DFT results

| formula | symmetry | theory | atomic volume [A^3/atom] |
|---|---|---|---|
| BiSeCl | P6₃mc | SCAN+rVV10 | 29.5 |
| LaYCo₂Ge₂Si₄ | Amm2 | GAM | 15.7 |